Simulation summary

CsKLiLaCl6 in I-4m2 was studied in DFT (PBE), where its alloy formation enthalpy from the Fm-3m parent compounds Cs2LiLaCl6 and K2LiLaCl6 equals 1.370 meV/atom.